At the PBEsol level, AgF₂H (P6₃/mmc) shows an elastic tensor component C33 of 70.47 GPa, an elastic tensor component C44 of 3.29 GPa, a νH of 0.473 and a longitudinal wave velocity of the polycrystalline aggregate of 3.349 km s⁻¹.
According to SOGGA, Sr₂Se₃ (I4₁md) has an elastic tensor component C33 of 82.26 GPa, an elastic tensor component C44 of 14.52 GPa, a νH of 0.296, a longitudinal wave velocity of the polycrystalline aggregate of 3.582 km s⁻¹, a polycrystalline shear wave velocity of 1.927 km s⁻¹ and a θD from elastic constants of 214.2 K.
At the PBEsol level, Sc₃PdAg₂ (P4/mmm) shows an elastic tensor component C33 of 125.0 GPa, an elastic tensor component C44 of 45.23 GPa, an orientationally averaged unscreened plasma frequency of 5.077 eV, a Drude ħω_p (ab-plane component) of 5.335 eV, a c-axis Drude plasma frequency of 4.517 eV and a direction-averaged ρλ of 9.683 10⁻¹⁶ Ω m².
At the PBEsol level, Ti₂NbB₂ (P4/mbm) shows an elastic tensor component C33 of 323.4 GPa, an elastic tensor component C44 of 123.9 GPa, a νH of 0.244, a longitudinal wave velocity of the polycrystalline aggregate of 7.906 km s⁻¹, a polycrystalline shear wave velocity of 4.599 km s⁻¹ and a θD from elastic constants of 668.2 K.
According to PBEsol, CsBrI₂ (R3̄m) has an elastic tensor component C33 of 31.41 GPa, an elastic tensor component C44 of 1.97 GPa, a νH of 0.304, a longitudinal wave velocity of the polycrystalline aggregate of 1.757 km s⁻¹, a polycrystalline shear wave velocity of 0.932 km s⁻¹ and a θD from elastic constants of 88.46 K.
According to PBEsol, BaYO₂Cl (P4mm) has an elastic tensor component C33 of 44.86 GPa, an elastic tensor component C44 of 11.23 GPa, a νH of 0.322, a longitudinal wave velocity of the polycrystalline aggregate of 4.173 km s⁻¹, a polycrystalline shear wave velocity of 2.138 km s⁻¹ and a θD from elastic constants of 252.8 K.
According to PBEsol, Ir₃PtAl₄ (P4/mmm) has an elastic tensor component C33 of 269.1 GPa, an elastic tensor component C44 of 114.4 GPa, a νH of 0.310, a longitudinal wave velocity of the polycrystalline aggregate of 5.228 km s⁻¹, a polycrystalline shear wave velocity of 2.741 km s⁻¹ and a θD from elastic constants of 381.9 K.
At the PBEsol level, Sc2Cu3Ga (R-3m) shows an elastic tensor component C33 of 200.8 GPa, an elastic tensor component C44 of 49.67 GPa, a νH of 0.286, a longitudinal wave velocity of the polycrystalline aggregate of 5.459 km s⁻¹, a polycrystalline shear wave velocity of 2.987 km s⁻¹ and a θD from elastic constants of 402.4 K.
According to PBEsol, Nb₂V₃Al (R3̄m) has an elastic tensor component C33 of 333.9 GPa, an elastic tensor component C44 of 83.02 GPa, a νH of 0.328, a longitudinal wave velocity of the polycrystalline aggregate of 6.383 km s⁻¹, a polycrystalline shear wave velocity of 3.228 km s⁻¹ and a θD from elastic constants of 438.1 K.
According to PBEsol, Ti₃Nb₃Au₂ (R32) has an elastic tensor component C33 of 267.6 GPa, an elastic tensor component C44 of 100.2 GPa, a νH of 0.295, a longitudinal wave velocity of the polycrystalline aggregate of 5.377 km s⁻¹, a polycrystalline shear wave velocity of 2.901 km s⁻¹ and a θD from elastic constants of 377.5 K.
At the HISS level, BaRh2Sb2 (I4/mmm) shows an elastic tensor component C33 of 77.16 GPa, an elastic tensor component C44 of 39.77 GPa, a νH of 0.268, a longitudinal wave velocity of the polycrystalline aggregate of 3.943 km s⁻¹, a polycrystalline shear wave velocity of 2.221 km s⁻¹ and a θD from elastic constants of 253.8 K.
At the r2SCAN level, NaCaYF₆ (P3) shows an elastic tensor component C33 of 160.2 GPa, an elastic tensor component C44 of 52.52 GPa, a νH of 0.268, a longitudinal wave velocity of the polycrystalline aggregate of 6.165 km s⁻¹, a polycrystalline shear wave velocity of 3.471 km s⁻¹ and a θD from elastic constants of 500.7 K.